Relaxed structures from a DFT study of Ir(acac)3 adsorbed on Ir(211) precovered with 5.5 NH per nm²

They can include metastable forms and reference structures, such as a clean host or a free molecule. Learned potentials proposed many of the starting structures, and made any amorphous part.

A slab (H10Ir120N10), relaxed in rev-vdW-DF2 with the first 60 atoms held:
140
Lattice="13.643 0 0 -2.7286 13.3674 0 0 0 25" pbc="T T F"
Ir 6.822 0 6
Ir -0.273 1.337 6
Ir 6.276 2.674 6
Ir -0.819 4.01 6
Ir 5.73 5.347 6
Ir -1.364 6.684 6
Ir 5.184 8.02 6
Ir -1.91 9.357 6
Ir 4.639 10.694 6
Ir -2.456 12.031 6
Ir 2.183 0.446 6.788
Ir 8.732 1.782 6.788
Ir 1.637 3.119 6.788
Ir 8.186 4.456 6.788
Ir 1.091 5.792 6.788
Ir 7.64 7.129 6.788
Ir 0.546 8.466 6.788
Ir 7.094 9.803 6.788
Ir 0 11.139 6.788
Ir 6.549 12.476 6.788
Ir 11.187 0.891 7.575
Ir 4.093 2.228 7.575
Ir 10.642 3.565 7.575
Ir 3.547 4.901 7.575
Ir 10.096 6.238 7.575
Ir 3.002 7.575 7.575
Ir 9.55 8.912 7.575
Ir 2.456 10.248 7.575
Ir 9.004 11.585 7.575
Ir 1.91 12.922 7.575
Ir 0 0 8.363
Ir 6.549 1.337 8.363
Ir -0.546 2.674 8.363
Ir 6.003 4.01 8.363
Ir -1.091 5.347 8.363
Ir 5.457 6.684 8.363
Ir -1.637 8.02 8.363
Ir 4.912 9.357 8.363
Ir -2.183 10.694 8.363
Ir 4.366 12.031 8.363
Ir 9.004 0.446 9.151
Ir 1.91 1.782 9.151
Ir 8.459 3.119 9.151
Ir 1.364 4.456 9.151
Ir 7.913 5.792 9.151
Ir 0.819 7.129 9.151
Ir 7.367 8.466 9.151
Ir 0.273 9.803 9.151
Ir 6.822 11.139 9.151
Ir -0.273 12.476 9.151
Ir 4.366 0.891 9.938
Ir 10.914 2.228 9.938
Ir 3.82 3.565 9.938
Ir 10.369 4.901 9.938
Ir 3.274 6.238 9.938
Ir 9.823 7.575 9.938
Ir 2.729 8.912 9.938
Ir 9.277 10.248 9.938
Ir 2.183 11.585 9.938
Ir 8.732 12.922 9.938
Ir 13.34 1.341 10.717
Ir 6.262 2.676 10.719
Ir 12.809 4.009 10.72
Ir 5.713 5.341 10.706
Ir 12.263 6.675 10.718
Ir 5.168 8.016 10.71
Ir 11.712 9.352 10.697
Ir 4.613 10.683 10.718
Ir 11.169 12.023 10.705
Ir 4.067 13.362 10.697
Ir 7.076 9.8 11.449
Ir 2.146 0.441 11.483
Ir 8.697 1.786 11.489
Ir 1.621 3.12 11.459
Ir 8.167 4.454 11.453
Ir 1.08 5.785 11.466
Ir 7.612 7.131 11.504
Ir 0.511 8.457 11.473
Ir -0.018 11.132 11.472
Ir 6.519 12.468 11.482
Ir 11.185 0.876 12.289
Ir 4.094 2.222 12.264
Ir 10.645 3.563 12.287
Ir 3.526 4.897 12.302
Ir 10.088 6.242 12.261
Ir 2.989 7.589 12.284
Ir 9.553 8.922 12.282
Ir 2.463 10.229 12.293
Ir 8.988 11.595 12.281
Ir 1.914 12.911 12.27
Ir 6.535 1.3 13.09
Ir 5.428 6.669 13.057
Ir 11.99 8.07 13.103
Ir -2.169 10.696 13.096
Ir 4.353 12.062 13.097
Ir 10.908 13.32 13.072
Ir 13.037 2.643 13.165
Ir 5.944 3.987 13.171
Ir 12.471 5.357 13.166
Ir 4.872 9.344 13.183
Ir 8.956 0.416 13.778
Ir 1.89 1.742 13.818
Ir 7.864 5.804 13.841
Ir 0.795 7.177 13.803
Ir 0.229 9.799 13.774
Ir 6.805 11.169 13.82
Ir -0.232 12.488 13.791
Ir 8.47 3.084 13.856
Ir 7.431 8.43 13.872
Ir 1.394 4.459 13.999
Ir 4.357 0.815 14.636
Ir 10.795 2.26 14.63
Ir 10.339 4.835 14.649
Ir 3.329 6.19 14.616
Ir 9.802 7.612 14.631
Ir 9.349 10.205 14.596
Ir 2.131 11.636 14.609
Ir 3.797 3.595 14.652
Ir 2.681 8.903 14.717
Ir 8.752 12.908 14.705
N 0.536 2.804 14.82
N 7.106 4.215 14.813
N -0.027 5.67 14.807
N 6.066 9.579 14.808
H 0.156 2.703 15.768
H 6.736 4.128 15.765
H -0.418 5.62 15.755
H 5.721 9.522 15.772
N 11.485 1.061 15.928
N 4.344 2.247 15.902
N 10.332 6.292 15.907
N 2.702 10.432 15.943
N 9.462 11.535 15.933
N 3.34 7.518 15.956
H 10.144 11.687 16.687
H 11.62 1.086 16.944
H 4.374 2.235 16.927
H 10.286 6.301 16.931
H 3.76 7.613 16.887
H 2.887 10.492 16.95

A slab (H10Ir120N10), relaxed in rev-vdW-DF2 with the first 60 atoms held:
140
Lattice="13.643 0 0 -2.7286 13.3674 0 0 0 25" pbc="T T F"
Ir 6.822 0 6
Ir -0.273 1.337 6
Ir 6.276 2.674 6
Ir -0.819 4.01 6
Ir 5.73 5.347 6
Ir -1.364 6.684 6
Ir 5.184 8.02 6
Ir -1.91 9.357 6
Ir 4.639 10.694 6
Ir -2.456 12.031 6
Ir 2.183 0.446 6.788
Ir 8.732 1.782 6.788
Ir 1.637 3.119 6.788
Ir 8.186 4.456 6.788
Ir 1.091 5.792 6.788
Ir 7.64 7.129 6.788
Ir 0.546 8.466 6.788
Ir 7.094 9.803 6.788
Ir 0 11.139 6.788
Ir 6.549 12.476 6.788
Ir 11.187 0.891 7.575
Ir 4.093 2.228 7.575
Ir 10.642 3.565 7.575
Ir 3.547 4.901 7.575
Ir 10.096 6.238 7.575
Ir 3.002 7.575 7.575
Ir 9.55 8.912 7.575
Ir 2.456 10.248 7.575
Ir 9.004 11.585 7.575
Ir 1.91 12.922 7.575
Ir 0 0 8.363
Ir 6.549 1.337 8.363
Ir -0.546 2.674 8.363
Ir 6.003 4.01 8.363
Ir -1.091 5.347 8.363
Ir 5.457 6.684 8.363
Ir -1.637 8.02 8.363
Ir 4.912 9.357 8.363
Ir -2.183 10.694 8.363
Ir 4.366 12.031 8.363
Ir 9.004 0.446 9.151
Ir 1.91 1.782 9.151
Ir 8.459 3.119 9.151
Ir 1.364 4.456 9.151
Ir 7.913 5.792 9.151
Ir 0.819 7.129 9.151
Ir 7.367 8.466 9.151
Ir 0.273 9.803 9.151
Ir 6.822 11.139 9.151
Ir -0.273 12.476 9.151
Ir 4.366 0.891 9.938
Ir 10.914 2.228 9.938
Ir 3.82 3.565 9.938
Ir 10.369 4.901 9.938
Ir 3.274 6.238 9.938
Ir 9.823 7.575 9.938
Ir 2.729 8.912 9.938
Ir 9.277 10.248 9.938
Ir 2.183 11.585 9.938
Ir 8.732 12.922 9.938
Ir 13.355 1.334 10.701
Ir 6.253 2.67 10.707
Ir 12.8 4.016 10.714
Ir 5.705 5.343 10.694
Ir 12.256 6.67 10.717
Ir 5.17 8.02 10.704
Ir 11.721 9.354 10.704
Ir 4.616 10.694 10.704
Ir 11.16 12.024 10.7
Ir 4.07 13.356 10.709
Ir 1.086 5.796 11.441
Ir 2.167 0.438 11.48
Ir 8.715 1.78 11.467
Ir 1.615 3.121 11.46
Ir 8.141 4.442 11.498
Ir 7.623 7.121 11.472
Ir 0.528 8.464 11.489
Ir 7.084 9.802 11.466
Ir -0.02 11.129 11.503
Ir 6.537 12.472 11.473
Ir 11.199 0.891 12.292
Ir 4.103 2.224 12.262
Ir 10.65 3.555 12.278
Ir 3.548 4.912 12.277
Ir 10.105 6.249 12.277
Ir 2.995 7.582 12.273
Ir 9.568 8.912 12.29
Ir 2.473 10.245 12.267
Ir 9.012 11.582 12.294
Ir 1.92 12.921 12.256
Ir 6.536 1.334 13.119
Ir 13.097 2.66 13.061
Ir 5.958 4.011 13.09
Ir 5.468 6.675 13.088
Ir -1.63 8.028 13.073
Ir 4.906 9.357 13.097
Ir -2.173 10.72 13.082
Ir 4.329 12.025 13.146
Ir -2.702 13.355 13.085
Ir 12.475 5.313 13.232
Ir 8.916 0.423 13.751
Ir 1.844 1.806 13.761
Ir 8.354 3.065 13.837
Ir 7.8 5.8 13.837
Ir 0.788 7.093 13.804
Ir 7.289 8.459 13.751
Ir 6.718 11.121 13.83
Ir -0.335 12.499 13.85
Ir 1.402 4.419 13.861
Ir 0.2 9.747 13.857
Ir 4.374 0.913 14.628
Ir 10.914 2.234 14.639
Ir 3.774 3.608 14.63
Ir 10.26 4.876 14.639
Ir 3.374 6.17 14.606
Ir 9.832 7.564 14.637
Ir 2.764 8.895 14.624
Ir 2.15 11.582 14.611
Ir 9.282 10.252 14.665
Ir 8.742 12.922 14.655
N 0.045 5.536 14.835
N 9.454 3.252 15.529
N 8.888 6.058 15.532
N 1.358 9.965 15.53
N 7.833 11.352 15.493
N 12.099 1.078 15.632
N 0.786 12.733 15.554
N 10.437 9.092 15.652
H 13.086 1.287 15.846
H -0.288 5.456 15.802
N 3.652 7.6 15.816
H 11.421 9.289 15.89
N 4.256 2.348 15.954
H 4.51 7.817 16.339
H 9.105 3.161 16.489
H 8.536 6.005 16.494
H 1.037 9.909 16.502
H 7.478 11.287 16.452
H 0.461 12.637 16.524
H 4.001 2.296 16.948

A slab (H10Ir120N10), relaxed in rev-vdW-DF2 with the first 60 atoms held:
140
Lattice="13.643 0 0 -2.7286 13.3674 0 0 0 25" pbc="T T F"
Ir 6.822 0 6
Ir -0.273 1.337 6
Ir 6.276 2.674 6
Ir -0.819 4.01 6
Ir 5.73 5.347 6
Ir -1.364 6.684 6
Ir 5.184 8.02 6
Ir -1.91 9.357 6
Ir 4.639 10.694 6
Ir -2.456 12.031 6
Ir 2.183 0.446 6.788
Ir 8.732 1.782 6.788
Ir 1.637 3.119 6.788
Ir 8.186 4.456 6.788
Ir 1.091 5.792 6.788
Ir 7.64 7.129 6.788
Ir 0.546 8.466 6.788
Ir 7.094 9.803 6.788
Ir 0 11.139 6.788
Ir 6.549 12.476 6.788
Ir 11.187 0.891 7.575
Ir 4.093 2.228 7.575
Ir 10.642 3.565 7.575
Ir 3.547 4.901 7.575
Ir 10.096 6.238 7.575
Ir 3.002 7.575 7.575
Ir 9.55 8.912 7.575
Ir 2.456 10.248 7.575
Ir 9.004 11.585 7.575
Ir 1.91 12.922 7.575
Ir 0 0 8.363
Ir 6.549 1.337 8.363
Ir -0.546 2.674 8.363
Ir 6.003 4.01 8.363
Ir -1.091 5.347 8.363
Ir 5.457 6.684 8.363
Ir -1.637 8.02 8.363
Ir 4.912 9.357 8.363
Ir -2.183 10.694 8.363
Ir 4.366 12.031 8.363
Ir 9.004 0.446 9.151
Ir 1.91 1.782 9.151
Ir 8.459 3.119 9.151
Ir 1.364 4.456 9.151
Ir 7.913 5.792 9.151
Ir 0.819 7.129 9.151
Ir 7.367 8.466 9.151
Ir 0.273 9.803 9.151
Ir 6.822 11.139 9.151
Ir -0.273 12.476 9.151
Ir 4.366 0.891 9.938
Ir 10.914 2.228 9.938
Ir 3.82 3.565 9.938
Ir 10.369 4.901 9.938
Ir 3.274 6.238 9.938
Ir 9.823 7.575 9.938
Ir 2.729 8.912 9.938
Ir 9.277 10.248 9.938
Ir 2.183 11.585 9.938
Ir 8.732 12.922 9.938
Ir 13.353 1.332 10.71
Ir 6.253 2.672 10.711
Ir 12.803 4.015 10.716
Ir 5.706 5.341 10.698
Ir 12.258 6.672 10.72
Ir 5.169 8.021 10.708
Ir 11.717 9.355 10.711
Ir 4.615 10.694 10.705
Ir 11.166 12.025 10.703
Ir 4.069 13.355 10.713
Ir 1.086 5.798 11.441
Ir 2.161 0.435 11.482
Ir 8.71 1.78 11.47
Ir 1.612 3.119 11.465
Ir 8.147 4.443 11.5
Ir 7.619 7.119 11.473
Ir 0.523 8.464 11.491
Ir 7.076 9.806 11.47
Ir -0.023 11.129 11.505
Ir 6.531 12.466 11.479
Ir 11.195 0.888 12.283
Ir 4.103 2.224 12.267
Ir 10.646 3.571 12.267
Ir 3.551 4.911 12.28
Ir 10.108 6.236 12.266
Ir 2.999 7.582 12.277
Ir 9.566 8.916 12.282
Ir 2.471 10.245 12.271
Ir 9.012 11.584 12.261
Ir 1.919 12.924 12.262
Ir 6.534 1.334 13.119
Ir 13.071 2.641 13.1
Ir 5.995 4.019 13.114
Ir 5.471 6.675 13.086
Ir 11.986 8.037 13.112
Ir 4.917 9.377 13.106
Ir 11.443 10.71 13.12
Ir 10.912 13.353 13.125
Ir 12.471 5.312 13.228
Ir 4.346 12.014 13.153
Ir 8.912 0.423 13.748
Ir 7.289 8.458 13.747
Ir 1.836 1.803 13.759
Ir 8.39 3.057 13.835
Ir 7.831 5.823 13.836
Ir 0.787 7.095 13.799
Ir 0.196 9.748 13.841
Ir 6.792 11.134 13.839
Ir -0.347 12.496 13.848
Ir 1.401 4.417 13.854
Ir 4.37 0.911 14.63
Ir 10.923 2.203 14.641
Ir 3.773 3.605 14.629
Ir 10.275 4.879 14.629
Ir 3.376 6.168 14.604
Ir 9.823 7.595 14.639
Ir 2.763 8.896 14.629
Ir 9.278 10.242 14.647
Ir 2.145 11.58 14.613
Ir 8.732 12.929 14.645
N 0.046 5.535 14.827
N 9.491 3.266 15.547
N 1.342 9.959 15.518
N 0.773 12.729 15.548
N 8.927 6.056 15.553
N 7.876 11.357 15.563
H -0.285 5.455 15.795
N 3.692 7.609 15.795
N 11.289 0.901 16.038
N 4.242 2.343 15.957
N 9.662 8.942 16.034
H 4.581 7.836 16.262
H 9.161 3.208 16.517
H 8.6 5.98 16.523
H 0.998 9.899 16.483
H 7.564 11.299 16.541
H 0.436 12.631 16.513
H 10.704 0.786 16.878
H 3.969 2.293 16.945
H 9.096 8.822 16.887

A slab (C15H31Ir121N10O6), relaxed in rev-vdW-DF2 with the first 60 atoms held:
183
Lattice="13.643 0 0 -2.7286 13.3674 0 0 0 30" pbc="T T F"
Ir 6.822 0 6
Ir -0.273 1.337 6
Ir 6.276 2.674 6
Ir -0.819 4.01 6
Ir 5.73 5.347 6
Ir -1.364 6.684 6
Ir 5.184 8.02 6
Ir -1.91 9.357 6
Ir 4.639 10.694 6
Ir -2.456 12.031 6
Ir 2.183 0.446 6.788
Ir 8.732 1.782 6.788
Ir 1.637 3.119 6.788
Ir 8.186 4.456 6.788
Ir 1.091 5.792 6.788
Ir 7.64 7.129 6.788
Ir 0.546 8.466 6.788
Ir 7.094 9.803 6.788
Ir 0 11.139 6.788
Ir 6.549 12.476 6.788
Ir 11.187 0.891 7.575
Ir 4.093 2.228 7.575
Ir 10.642 3.565 7.575
Ir 3.547 4.901 7.575
Ir 10.096 6.238 7.575
Ir 3.002 7.575 7.575
Ir 9.55 8.912 7.575
Ir 2.456 10.248 7.575
Ir 9.004 11.585 7.575
Ir 1.91 12.922 7.575
Ir 0 0 8.363
Ir 6.549 1.337 8.363
Ir -0.546 2.674 8.363
Ir 6.003 4.01 8.363
Ir -1.091 5.347 8.363
Ir 5.457 6.684 8.363
Ir -1.637 8.02 8.363
Ir 4.912 9.357 8.363
Ir -2.183 10.694 8.363
Ir 4.366 12.031 8.363
Ir 9.004 0.446 9.151
Ir 1.91 1.782 9.151
Ir 8.459 3.119 9.151
Ir 1.364 4.456 9.151
Ir 7.913 5.792 9.151
Ir 0.819 7.129 9.151
Ir 7.367 8.466 9.151
Ir 0.273 9.803 9.151
Ir 6.822 11.139 9.151
Ir -0.273 12.476 9.151
Ir 4.366 0.891 9.938
Ir 10.914 2.228 9.938
Ir 3.82 3.565 9.938
Ir 10.369 4.901 9.938
Ir 3.274 6.238 9.938
Ir 9.823 7.575 9.938
Ir 2.729 8.912 9.938
Ir 9.277 10.248 9.938
Ir 2.183 11.585 9.938
Ir 8.732 12.922 9.938
Ir 13.35 1.329 10.709
Ir 6.263 2.67 10.714
Ir 12.807 4.012 10.698
Ir 5.703 5.351 10.72
Ir 12.255 6.69 10.711
Ir 5.157 8.011 10.714
Ir -1.9 9.36 10.7
Ir 4.622 10.694 10.71
Ir 11.167 12.03 10.705
Ir 4.072 13.36 10.719
Ir 2.173 0.44 11.437
Ir 8.725 1.78 11.431
Ir 0.539 8.469 11.443
Ir 1.603 3.107 11.472
Ir 8.152 4.452 11.496
Ir 1.062 5.798 11.473
Ir 7.624 7.109 11.476
Ir 7.067 9.808 11.473
Ir -0.024 11.141 11.497
Ir 6.517 12.47 11.497
Ir 4.09 2.224 12.247
Ir 9.02 11.595 12.25
Ir 11.17 0.89 12.306
Ir 10.628 3.563 12.294
Ir 3.568 4.915 12.308
Ir 10.112 6.244 12.264
Ir 2.969 7.556 12.345
Ir 9.552 8.911 12.284
Ir 2.462 10.257 12.298
Ir 1.917 12.916 12.327
Ir 13.077 2.711 13.07
Ir 5.992 4.057 13.096
Ir 12.53 5.325 13.081
Ir 11.416 10.694 13.071
Ir 4.376 11.983 13.093
Ir 6.496 1.317 13.196
Ir 11.936 8.009 13.179
Ir 4.887 9.379 13.204
Ir 10.852 13.357 13.153
Ir 5.442 6.639 13.261
Ir 8.961 0.457 13.803
Ir 1.848 1.795 13.814
Ir 8.423 3.084 13.796
Ir 1.35 4.423 13.761
Ir 7.945 5.743 13.844
Ir 0.784 7.098 13.834
Ir 7.354 8.46 13.774
Ir 6.844 11.165 13.827
Ir -0.293 12.468 13.848
Ir 0.231 9.843 13.854
Ir 4.312 0.888 14.6
Ir 3.779 3.546 14.569
Ir 10.36 4.886 14.645
Ir 3.121 6.168 14.639
N 5.593 8.123 14.621
Ir 2.637 8.909 14.558
Ir 9.281 10.25 14.648
Ir 2.129 11.584 14.642
Ir 8.676 12.918 14.641
Ir 11.095 2.232 14.73
Ir 9.771 7.553 14.665
N 1.067 0.238 14.809
N 7.64 1.562 14.849
N -0.538 8.252 14.808
N 8.963 5.979 15.622
H 5.249 8.135 15.588
N 7.879 11.341 15.608
H 0.637 0.223 15.742
H 7.258 1.495 15.798
H -0.849 8.186 15.785
N 4.345 2.294 15.934
N 10.954 3.682 16.019
N 9.758 8.957 16.025
H 5.252 11.192 16.031
N 11.616 0.868 16.068
H 0.739 4.243 16.392
C 3.155 10.992 16.423
H -0.462 5.565 16.457
O 3.192 9.579 16.477
H 8.671 5.891 16.604
H 7.57 11.274 16.587
H 4.468 12.691 16.561
H 5.402 4.874 16.673
H -1.128 11.429 16.678
C 4.498 11.603 16.717
H 4.938 2.429 16.764
H 3.024 4.651 16.835
C 1.929 11.645 16.836
C 0.442 5.158 16.927
C 2.911 5.739 16.873
H 9.256 8.875 16.922
H 11.102 0.792 16.958
H 10.658 3.617 17.001
C 1.541 6.177 16.976
H 6.177 6.432 17.049
H 1.994 12.723 17.025
O 1.169 7.375 17.227
C 5.402 5.72 17.373
C 4.062 6.404 17.416
H -0.353 12.859 17.391
C 0.793 11.039 17.483
C -0.507 11.779 17.523
H 4.777 11.38 17.759
H 0.199 4.894 17.973
O 4.052 7.52 18.051
Ir 2.407 8.684 18.128
O 0.794 9.905 18.072
H 5.664 5.384 18.391
H -1.042 11.566 18.459
O 3.503 10.015 19.171
O 1.678 7.737 19.752
C 3.512 10.033 20.457
H 5.418 10.979 20.702
H 4.046 12.097 20.663
C 1.969 8.103 20.948
C 4.38 11.119 21.038
C 2.812 9.167 21.31
H 1.602 6.216 21.893
H 0.218 7.318 21.896
C 1.31 7.27 22.015
H 4.355 11.125 22.134
H 2.94 9.337 22.378
H 1.579 7.603 23.024

A slab (C15H31Ir121N10O6), relaxed in rev-vdW-DF2 with the first 60 atoms held:
183
Lattice="13.643 0 0 -2.7286 13.3674 0 0 0 30" pbc="T T F"
Ir 6.822 0 6
Ir -0.273 1.337 6
Ir 6.276 2.674 6
Ir -0.819 4.01 6
Ir 5.73 5.347 6
Ir -1.364 6.684 6
Ir 5.184 8.02 6
Ir -1.91 9.357 6
Ir 4.639 10.694 6
Ir -2.456 12.031 6
Ir 2.183 0.446 6.788
Ir 8.732 1.782 6.788
Ir 1.637 3.119 6.788
Ir 8.186 4.456 6.788
Ir 1.091 5.792 6.788
Ir 7.64 7.129 6.788
Ir 0.546 8.466 6.788
Ir 7.094 9.803 6.788
Ir 0 11.139 6.788
Ir 6.549 12.476 6.788
Ir 11.187 0.891 7.575
Ir 4.093 2.228 7.575
Ir 10.642 3.565 7.575
Ir 3.547 4.901 7.575
Ir 10.096 6.238 7.575
Ir 3.002 7.575 7.575
Ir 9.55 8.912 7.575
Ir 2.456 10.248 7.575
Ir 9.004 11.585 7.575
Ir 1.91 12.922 7.575
Ir 0 0 8.363
Ir 6.549 1.337 8.363
Ir -0.546 2.674 8.363
Ir 6.003 4.01 8.363
Ir -1.091 5.347 8.363
Ir 5.457 6.684 8.363
Ir -1.637 8.02 8.363
Ir 4.912 9.357 8.363
Ir -2.183 10.694 8.363
Ir 4.366 12.031 8.363
Ir 9.004 0.446 9.151
Ir 1.91 1.782 9.151
Ir 8.459 3.119 9.151
Ir 1.364 4.456 9.151
Ir 7.913 5.792 9.151
Ir 0.819 7.129 9.151
Ir 7.367 8.466 9.151
Ir 0.273 9.803 9.151
Ir 6.822 11.139 9.151
Ir -0.273 12.476 9.151
Ir 4.366 0.891 9.938
Ir 10.914 2.228 9.938
Ir 3.82 3.565 9.938
Ir 10.369 4.901 9.938
Ir 3.274 6.238 9.938
Ir 9.823 7.575 9.938
Ir 2.729 8.912 9.938
Ir 9.277 10.248 9.938
Ir 2.183 11.585 9.938
Ir 8.732 12.922 9.938
Ir 13.355 1.334 10.701
Ir 6.253 2.671 10.707
Ir 12.8 4.015 10.714
Ir 5.705 5.343 10.695
Ir 12.255 6.67 10.719
Ir 5.17 8.02 10.704
Ir 11.721 9.354 10.704
Ir 4.616 10.693 10.702
Ir 11.16 12.025 10.701
Ir 4.071 13.356 10.707
Ir 1.086 5.794 11.442
Ir 2.168 0.439 11.48
Ir 8.714 1.78 11.467
Ir 1.616 3.121 11.461
Ir 8.14 4.442 11.499
Ir 7.622 7.121 11.473
Ir 0.529 8.463 11.49
Ir 7.083 9.803 11.467
Ir -0.02 11.129 11.5
Ir 6.538 12.472 11.472
Ir 11.199 0.892 12.292
Ir 4.102 2.223 12.262
Ir 10.65 3.556 12.276
Ir 3.548 4.91 12.283
Ir 10.104 6.25 12.279
Ir 2.995 7.58 12.273
Ir 9.568 8.913 12.291
Ir 2.473 10.242 12.262
Ir 9.013 11.582 12.293
Ir 1.919 12.923 12.252
Ir 6.535 1.332 13.12
Ir 13.095 2.659 13.062
Ir 5.958 4.011 13.091
Ir 5.469 6.675 13.087
Ir -1.632 8.03 13.077
Ir 4.907 9.359 13.096
Ir -2.174 10.72 13.086
Ir 4.333 12.023 13.136
Ir -2.703 13.355 13.088
Ir 12.473 5.313 13.225
Ir 8.916 0.424 13.75
Ir 1.841 1.805 13.765
Ir 8.35 3.066 13.84
Ir 7.802 5.802 13.837
Ir 0.787 7.091 13.805
Ir 7.29 8.459 13.753
Ir 6.723 11.122 13.834
Ir 1.402 4.415 13.863
Ir 0.19 9.746 13.858
Ir -0.335 12.497 13.854
Ir 4.375 0.909 14.629
Ir 10.907 2.239 14.633
Ir 3.773 3.602 14.637
Ir 10.259 4.877 14.641
Ir 3.378 6.171 14.609
Ir 9.833 7.568 14.64
Ir 2.766 8.897 14.631
Ir 2.157 11.58 14.589
Ir 8.737 12.922 14.649
Ir 9.281 10.258 14.667
N 0.038 5.529 14.829
N 9.451 3.255 15.532
N 8.889 6.06 15.534
N 1.354 9.973 15.507
N 7.833 11.356 15.504
N 0.801 12.72 15.543
N 12.088 1.085 15.639
N 10.412 9.09 15.679
H 13.081 1.308 15.808
H -0.31 5.442 15.79
N 3.67 7.611 15.812
N 4.263 2.339 15.959
H 11.385 9.28 15.967
H 4.544 7.838 16.308
H 6.98 0.126 16.447
H 9.105 3.17 16.494
H 8.537 6.006 16.496
H 1.048 9.909 16.494
H 7.478 11.285 16.463
H -2.086 12.223 16.465
H 0.503 12.569 16.526
H 0.83 7.384 16.729
H 4.68 11.788 16.664
H 4.052 2.275 16.962
C 4.516 12.731 17.201
H 1.016 0.367 17.305
C -2.134 12.725 17.448
H 10.456 12.809 17.741
H 5.445 13.06 17.693
C 0.899 7.094 17.79
H 1.526 6.198 17.873
H -0.122 6.86 18.138
O 2.728 11.491 18.116
O -0.046 11.978 18.223
C 3.407 12.581 18.206
O 0.886 9.377 18.332
C -1.321 11.977 18.46
C 1.437 8.236 18.599
H 6.558 1.119 19.036
C 5.913 0.246 19.137
Ir 1.269 11.029 19.425
C -1.95 11.344 19.538
H 2.815 7.003 19.623
C 2.431 8.02 19.562
H 10.608 11.438 19.572
C 4.995 0.273 20.195
C 2.99 8.946 20.46
O 1.446 12.702 20.523
O 2.658 10.181 20.599
C -1.36 10.613 20.585
O -0.106 10.394 20.749
H 5.649 2.247 20.815
H 3.904 1.915 21.033
C 4.915 1.482 21.09
H 5.019 9.042 21.13
H 4.275 7.43 21.331
C 4.092 8.508 21.388
H 10.352 10.229 21.498
H 11.555 8.915 21.665
C 11.413 10.006 21.653
H 5.077 1.179 22.134
H 3.836 8.785 22.421
H -1.919 10.383 22.638
